Calculated properties

| Formula | Symmetry | System | Functional | Remark | Result | expt. |
|---|---|---|---|---|---|---|
| Ge2SiC | P3m1 | P substituting for Si, 1 in 9 | PET-OMat-S (machine-learned potential) | - | substitution energy -0.12 eV | - |
| monoclinic TaAsP(1 0 0) slab | C2/m | 15.9-Å-thick slab | DFT-PBE | - | work function 4.73 eV | - |
| trigonal Mo2W | P-3m1 | - | PET-MAD-S 1.6 (machine-learned potential) | - | volume 15.9 Å³/atom | - |
| orthorhombic W6Ta(0 1 0) slab | Fmmm | 4.5-Å-thick slab | DFT (r2SCAN) | - | work function 4.69 eV | - |
| monoclinic ordered Mo0.5W0.5Te2 | C2/m | two-dimensional crystal, layer number N = 1 | rev-vdW-DF2 | - | mean distance to the nearest neighbour 2.730 Å; height between the outermost atoms 3.635 Å; lattice constant a 3.532 Å; lattice constant b 6.119 Å | - |
| tetragonal ZrGeSb(1 0 0) slab | P4/nmm | 7.6-Å-thick slab | DFT-PBEsol | - | surface energy 1.48 J/m2 | - |
| hexagonal pentavanadium trisilicide | - | W substituting for vanadium (W_V) (8-fold site), 1/20 substitution | DFT-PBE | - | density of states within about 0.4 eV of the Fermi level 0.964 states/eV per atom; spin polarisation near the Fermi level 0.35 %; largest spin moment on one atom 0.080 μB | - |
| monoclinic ordered Sn0.75Ge0.25Se | Cm | two-dimensional crystal, layer number N = 1 | rev-vdW-DF2 | - | cleavage energy 0.51 J/m2 | - |
| rhombohedral Co3SeSi2S | R3m | neutral Si-on-S antisite defect (Si_S), 28 atoms per supercell, pure elements as reference | PET-OMat-S (machine-learned potential) | - | formation energy 0.66 eV | - |
| orthorhombic ordered W0.5Mo0.5(0 1 0) slab | Imma | 4.4-Å-thick slab | DFT-PBEsol | doubtful | density of states within about 0.2 eV of the Fermi level 0.980 states/eV per atom | - |
| tetragonal W4Nb(1 1 0) slab | I4/mmm | 4.5-Å-thick slab | DFT (r2SCAN) | - | work function 4.57 eV | - |
| CdO (cadmium oxide) | - | (10-10) surface slab, ca. 12 Å thick, outermost cadmium exchanged for magnesium | DFT (LDA) | - | mean distance to the nearest neighbour 2.040 Å; height between the outermost atoms 9.741 Å; distance from a replaced site to the nearest atom of the rest of the film 1.867 Å | - |
| monoclinic NbTaCN(0 1 0) slab | Cm | 6.0-Å-thick slab | MACE-MPA-0 (machine-learned potential) | - | surface energy 2.24 J/m2 | - |
| orthorhombic Si2CGe | Pmn21 | - | PET-MAD-S 1.6 (machine-learned potential) | - | formation energy 0.16 eV/atom | - |
| triclinic ordered ZnSi0.75Ge0.25N2 | P1 | - | DFT (LDA) | - | electron effective mass 0.30 m_e | - |
| Ni2Co2Fe | - | (100) surface slab, ~11 Å thick, indexed on the ordered crystal's axes, outermost Co replaced by Mn | DFT (r2SCAN) | - | magnetic moment 1.88 μB/atom | - |
| cubic ordered Ge0.125Sn0.875 | P-43m | P substituting for Ge (P_Ge), 1/4 substitution | PET-OMat-S (machine-learned potential) | - | substitution energy 0.31 eV | - |
| monoclinic SiCO4(0 1 0) slab | Cc | 7.8-Å-thick slab | DFT-PBE | - | electron affinity 2.85 eV | - |
| rhombohedral ordered Cd0.5Zn0.5S0.5Se0.5(11-20) slab | R3m | 4.1-Å-thick slab | DFT-PBEsol | - | mean distance to the nearest neighbour 2.332 Å; distance between the film's outermost nuclei 2.435 Å; shortest distance between two atoms 2.259 Å | - |
| hexagonal palladium silicide(10-10) slab | - | 11.2-Å-thick slab | DFT-PBEsol | - | work function 4.84 eV | Pd2Si (P-62m): work function 5.1 eV |
| SnGeS4 | I41/a | sheet, 1 layer | DFT (LDA) | - | ionization potential 5.83 eV | - |
| WC-type tantalum nitride(11-20) slab | - | 7.4-Å-thick slab | WC | - | density of states within about 0.2 eV of the Fermi level 0.533 states/eV per atom | - |
| dhcp silver(0001) slab | - | 16.3-Å-thick slab | DFT-PBEsol | - | density of states within about 0.2 eV of the Fermi level 0.290 states/eV per atom | - |
| rhombohedral ordered In0.5Ga0.5P0.25As0.75 | R3m | neutral As vacancy defect (v_As) (next to 4 Ga), cell size N_atoms = 32 | PBE0 | doubtful | calculated gap between filled and empty levels 0.000 eV; net spin moment of the cell 0.008 μB; largest spin moment on one atom 0.000 μB | - |